calcium titanium platinum silicide (Ca₂TiPt₃Si₄) [C222], Cu incorporated on the Pt sublattice (CuPt) (4-fold site), site fraction 1/9
functional: DFT-HSE06
substitution energy: 1.83 eV

Cd₃Zn₅Hg₂S₂Te₈ [P1]
functional: r2SCANh
remark: doubtful: it includes the strain energy of another functional's geometry
mixing enthalpy with respect to I4̄ HgZn₄STe₄ and I4̄ HgCd₄STe₄: 3.739 meV per atom

CaYPt₄Sn₂ intermetallic [P6̄m2]
functional: DFT-PBEsol
ΔHf: -0.89 eV atom⁻¹

Ga2PAs [P21/m], (010) surface, 13.7 Å film
functional: DFT-PBEsol
IP: 4.88 eV

indium aluminum gallium antimonide (InAl₃GaSb₅) [Cm]
functional: r2SCAN+D4
remark: doubtful: it includes the strain energy of another functional's geometry
ΔHf: -0.22 eV atom⁻¹

MoWSe₂Te₂ [Pmm2], neutral missing Te atom (VTe) (next to 3 Mo), 24-atom host supercell
functional: r2SCAN+rVV10
calculated energy separation between the highest filled and lowest empty states: 0.092 eV

NbSi₇N₈O₄ [P1], distant dopant pair
functional: GW (G₀W₀@r2SCAN)
calculated maximum gap around the Fermi energy: 2.607 eV
calculated energy separation between the highest filled and lowest empty states: 2.224 eV

Ru₂YGeSi, (100)-oriented slab, roughly 8 Å in thickness, outermost Ru sites occupied by Co
functional: DFT-HSE06
net magnetic moment μ: 0.24 μB/atom

MnNi₅ intermetallic [P6̄2m], (101̄0) facet, 3.7-Å-thick slab
functional: DFT-PBEsol
mean density of states in a window of roughly ±0.2 eV centred on EF: 1.434 states/eV per atom
spin polarization ratio near the Fermi energy: -45.73 %
maximum local spin moment: 3.139 μB

Y₃Ir₂Pd intermetallic [Cmmm]
functional: DFT (LDA)
mean density of states in a window of roughly ±0.4 eV centred on EF: 0.449 states/eV per atom

calcium tin telluride (CaSn₂Te₃) [Immm]
functional: DFT-PBEsol
electron effective mass: 0.12 mₑ

YHfNi₂Al₄ intermetallic [Amm2], (010) facet, 8.1-Å-thick slab
functional: r2SCAN+rVV10
workfunction: 4.24 eV